Simulation summary

ordered Sn0.5Ge0.5Se2 (C2/m, no. 12), (100) in-plane biaxial strain of -1.5% / optB88-vdW / energy relative to the unstrained cell 3.842 meV/atom / mean in-plane stress, positive in tension -1.676 GPa
wakefieldite (yttrium vanadate), sheared by +1.5% between the [001] and [100] axes / PBEsol / energy relative to the unstrained cell 0.423 meV/atom / shear stress 0.687 GPa
Nb2MoAlC2 (P63mc, no. 186) / PBEsol / energy of formation -0.5 eV per atom
YCu2Ag2Zn2 (Imm2, no. 44) / PET-OMat-S (machine-learned potential) / transverse speed of sound in a polycrystal 1.772 km/s / elastic Debye temperature 232.7 K